Computed values

Crystal & Symmetry & Case & Method & Result \\
\hline
Be$_3$HgTe$_6$Zn$_2$ & Pmc2$_1$ & H$_{i}$ defect & the study of a defect (r2SCAN, against HSE06's band edges) & defect's formation energy in mid-gap, under the growth that favours it 1.37 eV \\
yttrium oxyselenide & P$\bar{3}$m1 & N$_{O}$ defect & the study of a defect (r2SCAN+rVV10, against HSE06's band edges, with one trapped carrier's self-interaction removed) & defect's formation energy in mid-gap, under the growth that favours it 0.23 eV \\
Be$_2$CuHg$_2$InTe$_6$ & C2 & H$_{i}$ defect & the study of a defect (r2SCAN+rVV10, against HSE06's band edges) & defect's formation energy in mid-gap, under the growth that favours it 1.70 eV \\
chalcopyrite copper aluminum sulfide & - & P$_{S}$ defect & the study of a defect (r2SCAN, against HSE06's band edges) & defect's formation energy in mid-gap, under the growth that favours it 0.52 eV \\
Cu3PSe4 & Pmn21 & As on Se's site & the study of a defect (r2SCAN, against HSE06's band edges) & defect's formation energy in mid-gap, under the growth that favours it 0.87 eV \\
Sr4Sb2O & I4mm & interstitial H & the study of a defect (r2SCAN, against HSE06's band edges) & defect's formation energy in mid-gap, under the growth that favours it 1.20 eV \\
Al$_5$As$_4$LiS$_2$ & Pmc2$_1$ & Ge$_{As}$ defect & the study of a defect (r2SCAN+rVV10, against HSE06's band edges, with one trapped carrier's self-interaction removed) & defect's formation energy in mid-gap, under the growth that favours it 0.29 eV \\
AlPSZn & R3m & Si$_{P}$ defect & the study of a defect (r2SCAN, against HSE06's band edges, with one trapped carrier's self-interaction removed) & defect's formation energy in mid-gap, under the growth that favours it 1.38 eV \\
Be$_2$InLiSe$_4$ & I$\bar{4}$ & Na$_{Be}$ defect & the study of a defect (r2SCAN, against HSE06's band edges, with one trapped carrier's self-interaction removed) & defect's formation energy in mid-gap, under the growth that favours it 0.97 eV \\
AsIn$_7$P$_6$ & R3 & H$_{i}$ defect & the study of a defect (r2SCAN+rVV10, against HSE06's band edges) & defect's formation energy in mid-gap, under the growth that favours it 1.55 eV \\
tantalum orthoborate & I4$_1$/a & F$_{i}$ defect & the study of a defect (r2SCAN, against HSE06's band edges) & defect's formation energy in mid-gap, under the growth that favours it 5.78 eV; mid-gap cost of interstitial F from its element 2.91 eV \\
S$_3$SeZn$_4$ & P$\bar{4}$3m & P$_{S}$ defect & the study of a defect (r2SCAN+rVV10, against HSE06's band edges) & defect's formation energy in mid-gap, under the growth that favours it 0.55 eV \\